TcMg<sub>2</sub>LiN<sub>4</sub> (Cmc2<sub>1</sub>) was studied in DFT-HSE06, where its calculated E<sub>gap</sub> equals 3.31 eV.
Within DFT-HSE06, HfTl<sub>2</sub>F<sub>6</sub> (R3m) is found to have a calculated E<sub>gap</sub> of 5.63 eV.
CaHF (Pnma) was studied in DFT-HSE06, where its calculated E<sub>gap</sub> equals 5.74 eV.
Within DFT-r2SCAN, NiSi<sub>2</sub>P<sub>3</sub> (Cm) is found to have a calculated E<sub>gap</sub> of 0.00 eV.
Within G0W0 with spin-orbit coupling, MgGa2Te4 (I-4) is found to have a calculated E<sub>gap</sub> of 2.32 eV.
Within DFT-r2SCAN, Na<sub>5</sub>Br<sub>2</sub>Cl<sub>3</sub> (R-3m) is found to have a calculated E<sub>gap</sub> of 5.02 eV.
Within DFT-HSE06, OsAsP (P2/m) is found to have a calculated E<sub>gap</sub> of 1.14 eV.
Within DFT-HSE06, PdTaCu<sub>3</sub>Te<sub>4</sub> (P-43m) is found to have a calculated E<sub>gap</sub> of 1.56 eV.
Within DFT-HSE06, Pb<sub>2</sub>BaF<sub>6</sub> (I4/mmm) is found to have a calculated E<sub>gap</sub> of 5.48 eV.
SnCdI<sub>4</sub> (Pmma) was studied in DFT-HSE06, where its calculated E<sub>gap</sub> equals 1.62 eV.
Within DFT-HSE06, HgBaGeS<sub>4</sub> (Ama2) is found to have a calculated E<sub>gap</sub> of 2.99 eV.
Within DFT-HSE06, Y2Se2S (Immm) is found to have a calculated E<sub>gap</sub> of 1.85 eV.